First-principles data

rhombohedral AgCN (R3m), under biaxial strain of -0.5% in the (11-20) plane
functional: HSE06+D3
conduction-band effective mass: 0.65 m0

trigonal Sr$_4$Au$_4$AsPBi$_2$ (P3m1)
functional: SevenNet-0 (machine-learned potential)
remark: doubtful
formation energy: -0.79 eV per atom

monoclinic CsKIn$_2$O$_2$ (Cm)
functional: optB88-vdW
calculated band gap E$_g$: 0.92 eV

monoclinic InGeS$_3$ (C2/m)
functional: evGW0@r2SCAN
calculated direct band gap: 2.365 eV